Simulation summary

Crystal, Space group, System, Functional, Remark, Result
6-atom platinum cluster supported on monolayer PtSe2 in the 1T phase, -, most stable structure that is 3D or stands on the surface, r²SCAN+rVV10, -, "minimum Pt–Pt distance within the cluster 2.55 Å; nearest-neighbour distance to surface Se 2.28 Å; net atomic charge summed over the cluster, Bader method -0.37 e; net spin magnetisation of the cluster by Hirshfeld partitioning 0.0 Bohr magnetons; cluster adhesion energy referenced to the unrelaxed gas-phase cluster in its supported shape (positive means bound) 7.00 eV"
bare TiN(100), -, "adsorbed product of the step AlMe2(OiPr) → AlMe(OiPr)* + Me*, coverage 0.86 per nm²", r²SCAN on r²SCAN+rVV10 geometries, the program warned about the relaxation's electronic state; the product may have lower forms, work function with the adsorbate present 2.85 eV
rearranged amorphous Si3N4 with F and NH, -, "one impact of a neutral 5 eV H atom, normal-incidence trajectory, lateral offset 1.77 Å from H (0.7 Å above top) and 1.30 Å from N (at top), T = 0 K", r²SCAN molecular dynamics, "not checked against measurements; one trajectory, not a mean; a learned potential made the glass", θ_out of reflected H w.r.t. the surface normal 46 °; θ_scat of reflected H (measured from the incident direction) 134 °
gas-phase dissociation SbCl2(SMe)⁺ → SbCl2 + SMe⁺ (rearranged), -, -, ωB97M-V//ωB97X-D3(BJ), not checked against measurements, dissociation energy (T = 0 K) 1.35 eV
Nb at the CSL interface of Mo(110) with two graphene layers, -, "1 solute per 1.12 nm², 16:22 surface-cell coincidence, twist 6.2°, graphene strain -0.1% and -2.6%", r²SCAN+rVV10, "not checked against measurements; an idealized interface, with no sites tried inside the graphene", free-surface segregation energy from a substitutional site in bulk Mo (negative if bound) (solute on the graphene fracture surface) 5.92 eV
MgO, Fm-3m, "Ga on Mg's site next to Ti on Mg's site, charge 0, spin 1/2, about C2v symmetry, nucleus: O with 1 Ga at 2.08 Å and 5 Mg at 2.12 to 2.15 Å, 4.35 Å from the atom with the most spin, mean of 2 alike", HSE06, this charge is never the stable one, principal component of A(¹⁷O) with the smallest absolute value 15.3 MHz; oxygen-17 hyperfine interaction tensor eigenvalue with the middle absolute value 15.3 MHz; ¹⁷O A-tensor eigenvalue of largest magnitude 20.8 MHz; core-polarisation term of the isotropic ¹⁷O HFCC -1.34 MHz
elementary step Si2Cl6* → SiCl2SiCl3* + Cl* on the Si termination of NbSi2(10-12) at 5.2 nm⁻² Br precoverage, -, slab cell with a surface area of 1.53 nm², rev-vdW-DF2, this method missed its lab check on clean surfaces' barriers; the surface itself rearranges; DFT didn't follow the whole path, "ETS − EIS, with the adsorbed reactant as initial state 0.94 eV"
amorphous In-Ga-Zn oxide (In:Ga:Zn = 2:1:3), -, "In atom (with a share of the trapped electrons; neighbours O at 2.16, 2.26, 2.33, 2.40 and 2.42 Å; nearest metal Zn at 2.77 Å; 3.04 Å from the defect) at interstitial H (charge -1; as a hydroxyl; nearest metals Zn at 2.2 Å, In at 2.4 Å, In at 2.6 Å, Zn at 2.7 Å and Zn at 2.8 Å)", LAK ΔSCF on r²SCAN geometries, "not checked against measurements; a learned potential made the glass; it may ionize in a larger cell; metals trap two of the electrons, and in HSE06 such forms are almost never as stable as charge +1; without the cell's charged background, about 0.2 eV higher per unit of positive charge", ΔBE(In 3d) relative to the In mean in the defect-free film -0.96 eV
O_i at the C54-TiSi2(001)/TiN(111) CSL interface (N-terminated TiN), -, "one solute atom per 1.38 nm², matched at 7:19 surface cells, rotated by 4.2°, TiN strained by -3.1% and -3.6%, with a the shortest axis and c the longest", r2SCAN, "this method missed its lab check; an idealized interface, with no sites tried inside the TiN; may depend strongly on the coverage; the fracture surfaces are metastable; the host has moments that may be an artifact; the conductor would break within itself first", "change in ideal work of separation per segregant atom, Rice-Wang thermodynamic model, segregant on the TiSi2 fracture surface (negative if embrittling) -1.62 eV; areal change in work of separation caused by the solute (negative if embrittling), solute on the TiSi2 fracture surface -0.19 J/m2"
"In-Ga-Zn oxide (amorphous, 1:4:1 metal atomic ratio)", -, "Ga atom (bonded to 4 O at 1.82 to 1.85 Å) (the higher in coupling of 2 such), non-defective cell, melt-quench realization 4", r²SCAN with semicore states, such values missed their lab check; a learned potential made the glass, ⁷¹Ga quadrupole coupling constant (C_Q) 14.5 MHz
amorphous Ga-Zn mixed oxide with a molar Ga-to-Zn ratio of 1:1, -, "Zn atom (bonded to 4 O; to 3 O without the defect; 2.59 Å from the defect) at interstitial H (charge +1; as a hydroxyl; nearest metals Ga at 2.4 Å, Ga at 2.4 Å, Zn at 2.5 Å, Zn at 2.6 Å and Zn at 2.9 Å)", HSE06 on r²SCAN geometries, such values missed their lab check; a learned potential made the glass, ⁶⁷Zn NQCC (C_Q) 23.9 MHz
the reaction Al(N(CH3)2)* + H* → Al* + HN(CH3)2* on Al-terminated D023-ZrAl3(110), -, -, optB88-vdW//rev-vdW-DF2, "the same calculation in rev-vdW-DF2 missed its lab check; the saddle is only one stage's, and another may be higher; DFT didn't follow the whole path", activation energy relative to the separately adsorbed reactants 1.71 eV
nickel silicide (NiSi), Pnma, "phosphorus interstitial (P(i)), other low-lying configuration, P substitutes for an Si that moves to an Ni site, 5 Ni and 2 Si neighbours, Ni atoms off ideal positions, 0.29 Å from the nearest ideal Si site", PBEsol on rescaled r²SCAN geometries, "not checked against measurements; the lowest interstitial has a host atom off its site, which may take a high barrier to reach", "relative energy above the r2SCAN lowest-energy site, where P has 5 Ni and 2 Si nearest neighbors, one Si_Ni antisite and host Ni off its lattice sites, no ZPE 0.14 eV"
C, Fd-3m, "H on C's site, neutral, 1 unpaired electron, H relaxed off the site", PBEsol (partly with r²SCAN force constants) + T-matrix, "not checked against measurements; leaves out scattering by the defect's spin or reorientation; from a small supercell, whose images affect the defect strongly", "lowest resonant phonon-scattering frequency, sharp or broad, from the scattering phase shifts 11 THz"
"In-Ga-Zn oxide (amorphous, 10:1:1 metal atomic ratio)", -, "Zn atom (neighbours O at 1.93, 1.97, 2.01 and 2.02 Å; nearest metal In at 3.07 Å; 2.23 Å from the defect) at an O vacancy (charge +2; the missing O was bonded to 2 In and 1 Zn; nearest metals Zn at 2.2 Å, In at 2.3 Å, In at 2.9 Å, Ga at 3.0 Å and In at 3.6 Å)", r²SCAN ΔSCF, "not checked against measurements; a learned potential made the glass; without the cell's charged background, about 0.2 eV higher per unit of positive charge", ΔBE(Zn 2p) relative to the Zn mean in the defect-free film 0.04 eV
LiNbO3-type LiTaO3, -, manganese substituting for tantalum (MnTa), HSE06, -, "nearest-neighbour distance dNN of Mn (neighbour: O), charge +2 1.85 Å; off-center displacement of Mn (charge state +2) 0.23 Å; nearest-neighbour distance dNN of Mn (neighbour: O), charge +1 1.84 Å; off-center displacement of Mn (charge state +1) 0.20 Å; nearest-neighbour distance dNN of Mn (neighbour: O), charge 0 1.84 Å; off-center displacement of Mn (charge state 0) 0.13 Å"
heavily doped InSb (F-43m) with 1.56% substitution of Sb by Ge ([Ge] = 2.3×10²⁰ cm⁻³), -, "neutral dopants in a periodic supercell, undoped r2SCAN+rVV10 lattice parameters", r2SCAN, not checked against measurements, average relative change in lattice parameter for an unconstrained cell -0.112 %; dopant lattice expansion coefficient β = (Δa/a)/N -4.97 Å³; computed band gap change due to dopant-induced lattice strain alone 0.020 eV
aluminum antimonide (AlSb), F-43m, "cleavage fracture on (111) planes, complementary Al- and Sb-terminated surfaces, initial interplanar distance 2.67 Å at the cleavage plane", r2SCAN, not checked against measurements; may depend on the slab's thickness, unrelaxed work of separation (both surfaces combined) 2.22 J/m2; rigid W_sep per broken bond 2.28 eV
amorphous In-Zn mixed oxide with a molar In-to-Zn ratio of 1:5, -, "O atom (neighbours Zn at 1.91 Å (which has 4 O), Zn at 2.00 Å (4 O), Zn at 2.01 Å (4 O), Zn at 2.05 Å (4 O)), pristine, quenched model 2, 1 eV broadening, energies calibrated against the measured ZnO peak", LAK with a full core hole on r²SCAN geometries, not checked against measurements; a learned potential made the glass, X-ray absorption cross-section σ at O K-edge peak 1 of 4 1.04 Mb; O K-edge XAS peak cross-section (peak 2 of 4) 0.88 Mb; σ_abs at the 3rd of 4 O K-edge peaks 0.50 Mb; O K-edge absorption cross section at the 4th of 4 peaks 0.50 Mb
amorphous In-Zn oxide (In:Zn = 1:2), -, "O atom (bonded to 2 In and 1 Zn; 3.22 Å from the defect) at an O vacancy holding one H (charge -1; as H on metal; the missing O was bonded to 3 In and 1 Zn; nearest metals In at 2.2 Å, In at 2.2 Å, Zn at 2.3 Å, In at 2.3 Å and In at 3.1 Å)", r2SCAN, "such values missed their lab check; a learned potential made the glass; it may ionize in a larger cell; metals trap two of the electrons, and in HSE06 such forms are almost never as stable as charge +1", oxygen-17 quadrupolar coupling C_Q 3.98 MHz; electric-field-gradient (EFG) asymmetry η 0.35
gaseous GaMe3(py)⁺, -, "doublet, cation of: trimethyl(pyridine)gallium", ωB97X-D3(BJ), -, ZPE correction 5.395 eV
otherwise hydrogen-covered silicon (111) face, -, "band of the Si-Si stretch of SiH3 bonded to Si (mixed with the Si-Si stretch of SiH2 bonded to two Si; motion of the slab's own bonds; one mode per cell) at the reacting site after the step Si2H6(g) → Si2H5* + H* (at two neighbouring top atoms (bare Si and bare Si)), 1.2 nm² per periodic cell", PBEsol, the product may have lower forms, mean bond distance of the stretching bonds 2.340 Å
"AlN(10-10) with NH2 on every surface Al and H on every surface N, one per atom", -, "reaction N-H* + N-Hf(NH2)3* → (N)2Hf(NH2)2* + NH3 (condensation; following N-H* + HfCl4 → N-HfCl3* + HCl and then N-HfCl3* + NH3 → N-HfCl2(NH2)* + HCl and then N-HfCl2(NH2)* + NH3 → N-HfCl(NH2)2* + HCl and then N-HfCl(NH2)2* + NH3 → N-Hf(NH2)3* + HCl; the grafted Hf is bonded to one NH and one NH2 of the surface), in-plane supercell area 0.93 nm²", rev-vdW-DF2//r²SCAN+rVV10, "not checked against measurements; the path ends above the lowest product, and the step's own rise may be far lower", "overall reaction barrier, maximum energy rise from any state to a subsequent state, including product desorption 1.36 eV"
bare rutile TiO2(110), -, "N atom (in H3N2; bonded to H and N, and to Ti of the surface; accepting an H bond from O) of the adsorbed product of the step N2H4 → NHNH2* + H* (N2H4 dissociates at a bond to H), coverage 0.87 per nm²", r²SCAN on r²SCAN+rVV10 geometries, the product may have lower forms, ground-state q_Bader(N) -0.85 e; Bader charge of N with the core hole (hole charge included) -0.86 e; Bader electrons gained by the adsorbate upon core-hole creation (overestimates the charge transfer) 0.43
"layered hexagonal phase of GaN containing beryllium at 25% and germanium at 25% of the cation sites, constrained to stay flat", -, "fully relaxed Ga24Be12Ge12N48 supercell, one special quasi-random structure", r2SCAN, not checked against measurements, energy referenced to the wurtzite polymorph 461.9 meV per formula unit
Ti2AlC, P63/mmc, "MAX-phase structure, in shear on (0001) along [2-1-10], other stresses relaxed", PBEsol, not checked against measurements, shear strain (engineering) at peak stress 14 %
"free-standing Hf0.5Zr0.5O2 slab (parent phase: monoclinic P21/c, orientation: (-111), cation layers: 6)", -, "Hf and Zr on alternating cation planes, unpassivated surfaces, 2 Lu_Hf and 1 V_O per 44 Å² supercell, dopants in the next-to-outermost cation layer", r²SCAN+rVV10, not checked against measurements; includes a move of the O vacancy to the surface, Lu dopant solution energy vs. bixbyite Lu2O3 taken in and monoclinic HfO2 expelled 0.188 eV per Lu; ΔE_vac(doped) − ΔE_vac(undoped) with ΔE_vac taken as dopant-side face minus far face -0.75 eV
amorphous InGaZnO4 with a low mass density of 5.24 g cm⁻³, -, nearest metal to an H on metal at an O vacancy holding two H (charge 0), r²SCAN ΔSCF, not checked against measurements; a learned potential made the glass; most sites include a lasting rearrangement of the glass, "average Zn 2p binding energy shift for 6 sites occupied by Zn, with respect to the Zn average in the defect-free film 0.05 eV; Zn 2p BE shift vs. the defect-free film's Zn mean (lowest of 6 Zn sites) -0.29 eV; ΔBE(Zn 2p) relative to the Zn mean in the defect-free film (max of 6 Zn sites) 0.67 eV; Zn 2p ΔBE spread (1σ over the 6 selected sites that are Zn) 0.33 eV"
alpha-quartz SiO2, -, "zirconium–fluorine complex (Zr(Si)–F(i)), charge 0, spin 1/2, about C1 symmetry, nucleus: Si with 4 O at 1.60 to 1.62 Å, 4.58 Å from the atom with the most spin", HSE06, the isotropic part lacks core polarization, smallest-magnitude principal value of the ²⁹Si hyperfine tensor 0.28 MHz; intermediate-magnitude principal value of the ²⁹Si hyperfine tensor 1.07 MHz; ²⁹Si principal hyperfine coupling constant of largest magnitude 1.08 MHz
Co at the Σ9 (114)[1-10] symmetric tilt grain boundary in fcc Ir, -, "substituting on the most compressed Ir site, one solute atom per 1.25 nm²", r2SCAN, this method missed its lab check, "solute segregation energy, referenced to a substitutional site in bulk Ir (negative values favour segregation) 0.00 eV"
a regular In-O bond near the interface of Al2O3 on cation-terminated In0.5Ga0.5As(001), -, "0.5 Å into the amorphous Al2O3 from interface 1, the upper cation-terminated (001) face of In0.5Ga0.5As against Al2O3, total charge 0, reaction: among the atoms of In-O + HF, a step that breaks In-O and F-H and forms O-H", HISS + transition-state theory with a kT/h prefactor, one path at one site in one model; a more direct path may be much lower; not checked against measurements, "log10 kr (s⁻¹, ZPE-corrected, T = 125 °C) -1.4; log10 kr (s⁻¹, ZPE-corrected, T = 400 °C) 4.7"
tungsten nitride (WN), Pm-3m, "Bi impurity, chemical-potential range limited by precipitation of the pure elements or by vacancies forming spontaneously, without other compounds as competing phases", optB86b-vdW on r²SCAN geometries, not checked against measurements; this route is in doubt, "equilibrium interstitial diffusion activation energy Q in the W-rich limit, measured from its lowest-energy site 4.61 eV; equilibrium interstitial diffusion activation energy Q in the N-rich limit, measured from its lowest-energy site 5.70 eV"